Simulation summary

[PET-MAD-S 1.6 (machine-learned potential)] tetragonal LaGeS (P4/nmm): volume = 24.2 Å³/atom
[rVV10] monoclinic Sn₃O₄ (P2₁/c), +2% strain along [001], no Poisson relaxation: theoretical smallest direct gap = 2.271 eV
[PBEsol] rhombohedral Sr₃Y₄O₉ (R3): formation energy = -3.33 eV/atom
[HSE06] tetragonal CdZn₄O₅ (I4̄m2): theoretical smallest direct gap = 1.899 eV, hole mass (harmonic mean over directions) = 0.607 m_e
[r2SCAN] hexagonal SrAgSi (P6₃/mmc): lowest optical phonon at the zone centre (negative if imaginary) = 67.28 cm⁻¹, resistivity from phonons at 300 K (in the basal plane) = 20.68 μΩ cm, resistivity from phonons at 300 K (along c) = 384.6 μΩ cm, electron-phonon coupling constant λ = 0.500, electrons' mean free path at 300 K = 5.755 nm
[PBEsol] monoclinic InAlS₂ (C2/c): density = 3.680 g/cm³, mean distance to the nearest neighbour = 2.432 Å, lattice constant a = 9.813 Å, lattice constant b = 8.042 Å, lattice constant c = 5.883 Å, β of the conventional cell = 126.8 °
[PBEsol] Hf2Zr2C (P-3m1): lowest optical phonon at the zone centre (negative if imaginary) = 53.53 cm⁻¹
[r2SCAN] trigonal Sr₃STe₂ (P3̄m1): mean electron effective mass = 0.38 m_e
[r2SCAN] AgBi2AsS2 (I-4m2), at 1 GPa (remark: without LO-TO splitting): highest zone-center phonon frequency = 237 cm-1
[vdW-DF] monoclinic Na₂MnSnSTe₃ (Cm): density of states within about 0.2 eV of the Fermi level = 0.222 states/eV per atom, spin polarisation near the Fermi level = -7.78 %, largest spin moment on one atom = 3.936 μB
[HSE06+BSE] trigonal Y₂CN₂O₂ (P3̄m1), +2.25% [112̄0]/[11̄00] shear strain: binding energy of the lowest direct exciton = 0.691 eV, refractive index at 589 nm with excitons = 2.043
[PBEsol] Ca4MgTe5 (Immm), +1% biaxial strain in the (001) plane: energy relative to the unstrained cell = 1.533 meV/atom, mean in-plane stress, positive in tension = 0.805 GPa